We ran MACE-MPA-0 (machine-learned potential) on YLaSiGeO7 (P1) (biaxial ε∥ = +2.4%, (010) plane) and found that its V/N is 15.0 Å3/atom.